Within DFT (PBEsol), wurtzite AlN containing 4.17 at.% antimony relative to total cations (stress-free, one quasi-random Al46Sb2N48 cell) is found to have a static permittivity perpendicular to c (at fixed strain) of 9.09 and a static permittivity along c (at fixed strain) of 12.43. Within DFT (PBEsol), wurtzite AlN with Sc on 33.3% of the cation sites ((0001) film at +1% biaxial strain, one quasi-random Al32Sc16N48 cell) (remark: not checked against measurements) is found to have a static permittivity perpendicular to c (at fixed strain) of 10.10 and a static permittivity along c (at fixed strain) of 15.02. gallium-doped wurtzite ZnO (4.17% of the cation sites) with 2.08% compensating cation vacancies (stress-free, one quasi-random Zn45Ga2O48 cell) was studied in DFT-LDA (remark: not checked against measurements), where its static permittivity perpendicular to c (at fixed strain) equals 9.36 and its static permittivity along c (at fixed strain) equals 10.70. Within r2SCAN meta-GGA, wurtzite GaN co-doped with Ca (16.7% of cation sites) and Hf (16.7% of cation sites) (stress-free, one quasi-random Ga32Ca8Hf8N48 cell) (remark: not checked against measurements) is found to have a static permittivity perpendicular to c (at fixed strain) of 11.08 and a static permittivity along c (at fixed strain) of 13.72. Within r2SCAN+rVV10, wurtzite GaN containing 33.3 at.% lanthanum relative to total cations ((0001) film at -3% biaxial strain, one quasi-random Ga32La16N48 cell) (remark: not checked against measurements) is found to have a static permittivity perpendicular to c (at fixed strain) of 17.09 and a static permittivity along c (at fixed strain) of 20.14. wurtzite Al$_{0.75}$Sc$_{0.25}$N containing 16.7 at.% lanthanum relative to total cations ((0001) film at -2% biaxial strain, one quasi-random Al28Sc12La8N48 cell) was studied in DFT-LDA (remark: not checked against measurements), where its static permittivity perpendicular to c (at fixed strain) equals 13.65 and its static permittivity along c (at fixed strain) equals 16.00. Within r2SCAN+rVV10, wurtzite Al0.75Sc0.25N with Gd on 2.08% of the cation sites (stress-free, one quasi-random Al35Sc12GdN48 cell) is found to have a static permittivity perpendicular to c (at fixed strain) of 9.25 and a static permittivity along c (at fixed strain) of 12.20. wurtzite Al0.75Sc0.25N with Lu on 8.33% of the cation sites (stress-free, one quasi-random Al32Sc12Lu4N48 cell) was studied in r2SCAN meta-GGA, where its static permittivity perpendicular to c (at fixed strain) equals 9.47 and its static permittivity along c (at fixed strain) equals 12.95.